First-principles data

SrGd2O4 (Pnma, no. 62), Ni(i) defect; r2SCAN; binding energy of a single interstitial Ni atom: -3.15 eV; volume change on inserting one Ni atom: 20.0 Å³; change in total magnetization of the cell upon insertion of one Ni atom: 0.00 μB
beta-W; r2SCAN; formation energy per atom: 0.11 eV atom⁻¹
Ga35BSe36 (P3m1, no. 156); HSE06+D3; calculated band-gap energy: 1.74 eV
AgMg2AlS4 (I-42m, no. 121); HSE06; calculated band-gap energy: 3.59 eV